First-principles data

[SevenNet-l3i5 (machine-learned potential)] Re2S2SeTe (P3m1, #156) (remark: doubtful: it includes the strain energy of another functional's geometry): formation energy per atom = -0.12 eV/atom
[HSE03] Cs2AgLaCl6 (Fm-3m): theoretical bandgap energy = 4.94 eV
[PET-MAD-S 1.6 (machine-learned potential)] ordered Ta0.5Nb0.5C (Cm, #8) (remark: without LO-TO splitting): highest Γ-point phonon frequency = 620 cm-1
[PET-OMat-S (machine-learned potential)] Li16Sb2N8O (R-3), at 6 GPa: cell volume per atom = 9.2 Å3/atom
[PET-MAD-S 1.6+D3(BJ) (machine-learned potential)] orthorhombic perovskite barium titanium oxide, under biaxial strain of -2.4% in the (001) plane: strain energy = 16.88 meV per atom, ⟨σ∥⟩ (tension positive) = -9.222 GPa
[MACE-MPA-0 (machine-learned potential)] Sr2TiSnO6 (I4/m, #87), uniaxial strain ∥ [100]: +1.6%: cell volume per atom = 13.0 Å3/atom
[DFT (PBEsol)] BaSr2TiCrO8 (R3m, #160): formation energy per atom = -2.80 eV/atom
[DFT (PBE)] Rb2MoCl6 (Fm-3m): DOS at the Fermi level = 0.960 states/eV per atom, DOS spin polarization near EF = 100 %